DFT results

[RPBE at r2SCAN's lattice] CuAu-I ordered InGaAs2, Si substituting for In (Si_In), In and Ga alternating plane by plane along (001) (real alloy close to random), in the +1 charge state, D2d: mean bond length d_Si–As from the defect Si to its 4 nearest As atoms (64-atom host supercell, 1×1×1 k-mesh) = 2.415 Å